Simulation summary

At the HISS level, substitutional Cu on the In site in corundum-type In2S3 (on 1 of 12 sublattice sites) shows a computed gap between filled and empty levels of 1.052 eV, a net spin moment of the cell of 2 μB and a largest spin moment on one atom of 0.576 μB.